r²SCAN predicts that Pt12Ni3Co [P4/mmm] has a density of states at the Fermi energy of 1.16 per eV per atom.
r²SCAN predicts that V4Ge2CN [P-3m1] has a magnetic moment of 0.00 Bohr magnetons per atom.
r²SCAN gives Pd2Co [Immm] a density of states at the Fermi energy of 0.61 per eV per atom.
r²SCAN gives Cu2SrSeS [Cmcm] a reflectance dip wavelength of 430 nm and a minimum reflectance of the dip of 24 %.